Calculated properties

| formula | system | theory | remark | biaxial strain sensitivity of the activation energy for migration, (001) plane, tension positive [meV/%] | lowest (signed) strain coefficient of the migration energy among orientations, under uniaxial tension along [100] [meV/%] | upper limit over orientations of the slope of hopping barrier versus tensile strain, uniaxial loading along [100] [meV/%] |
|---|---|---|---|---|---|---|
| A-lanthanum(III) oxide | Ta diffusing interstitially, path: the lowest for long-range travel within one plane, charge +2 | HSE06 | a rival form or path lies close; the supercell may bias an open shell's anisotropy; not checked against measurements | -76 | -41 | 15 |